Computed values

According to DD-PBE0 on HSE06 geometries, a pair made of oxygen in an interstitial position and carbon in an interstitial position in diamond cubic Si in Fd-3m (charge +1, spin 1/2, about Cs symmetry, nucleus: Si with 1 C at 1.81 Å and 3 Si at 2.34 to 2.39 Å, 1.81 Å from the atom with the most spin) (remark: sensitive to the k-mesh) has a spin density integrated over the atom's Voronoi cell of 0.024 electrons.